compound  space group  case  theory  remark  result
Sc2FeCuO5  P-6m2  -  r2SCAN+U  -  theoretical least direct gap 1.45 eV
Ga2FeMn  I-4m2  -  r2SCAN  -  theoretical band gap 0.00 eV
Ga2Mn3Cr  P4mm  -  PBEsol  -  largest atomic moment 0.92 μB; magnetisation 0.00 T; size of the spin polarisation at Fermi level 0.00 %; lead of parallel spins over the best other order -7 meV per magnetic atom
α-boron oxide  P3121  -  derived from r2SCAN and from AFQMC on cohesion (with the RPA's size correction)  -  cohesive energy per volume by AFQMC 0.725 eV/Å³
ZnPd5CoS2  I-4m2  -  PBEsol  -  density 9.12 g/cm³; energy above competing phases 67 meV/atom; states at Fermi level 0.66 per eV per atom
KBa3PbBi  Pmc21  -  r2SCAN+rVV10  -  density 5.51 g/cm³; cohesive energy 3.02 eV/atom
Al3ZnFe2  I4122  -  r2SCAN  -  shear modulus 71 GPa; Young's modulus 172 GPa
Ti2VCoZnSi  P4/nmm  -  r2SCAN  the magnetic order is undecided  largest atomic moment 1.70 μB; magnetisation 0.00 T; size of the spin polarisation at Fermi level 0.00 %; lead of parallel spins over the best other order -3 meV per magnetic atom
vanadium nitride  P63/mmc  double counting: fixed, bands: pbesol, kelvin: 600  PBEsol+DMFT at 600 K with a fixed double counting  -  magnetic ions' share of the states at the poorer edge of the gap by DMFT, taken as 0 if there is no gap or a wide band sets it 0.00 %
Ni3La4Ca2N6  I4mm  -  r2SCAN  -  largest atomic moment 0.74 μB; lead of parallel spins over the best other order -19 meV per magnetic atom
AlSmSF4  C2/m  -  r2SCAN+rVV10  -  density 4.88 g/cm³; energy above competing phases 77 meV/atom
germanium dioxide  C2/m  -  a fit to the RPA's screening (on r2SCAN's bands)  -  inverse range of the screening 1.35 Å⁻¹
AlIn3Pt2  Ibam  -  r2SCAN  -  volume 20.7 Å³ per atom
Cr7Ge  P4/mmm  -  r2SCAN  -  volume 13.1 Å³ per atom
InCrMoC  P-6m2  double counting: fixed, bands: pbesol, kelvin: 600  PBEsol+DMFT at 600 K with a fixed double counting  -  magnetic ions' share of the states at the poorer edge of the gap by DMFT, taken as 0 if there is no gap or a wide band sets it 0.00 %
CaB2H8  Pmna  -  r2SCAN  -  net magnetic moment 0.00 μB per atom
Cu3MgSi4O12  P2/m  -  r2SCAN+U  -  formation energy -2.40 eV per atom
TiSrSi4N7  P63mc  -  r2SCAN  -  volume 10.8 Å³ per atom
Mg3Sb4S9  C2/m  (001) surface  r2SCAN+rVV10  -  surface energy 0.27 J/m²
YTiRh2H12  R-3m  -  r2SCAN  -  volume 7.4 Å³ per atom
AlRu3Cr2  P-3m1  (11-21) facet  PBEsol  -  work function 4.36 eV
Al3Mn2Th  P6/mmm  -  r2SCAN  -  volume 18.2 Å³ per atom
CoMo  Cmme  -  r2SCAN  the magnetic order is undecided  net magnetic moment 0.96 μB per atom
MoLa2BaO6  P21  -  r2SCAN  -  net magnetic moment 0.00 μB per atom